Calculated properties

According to rVV10, ordered AuBr0.5I0.5 (space group P42cm) has a formation enthalpy of -0.28 eV/atom.
According to r2SCAN+D3(BJ)-ATM, LiAg3TiSe2S2 (space group Cmm2) (remark: doubtful) has an electron effective mass of 1.76 m_e.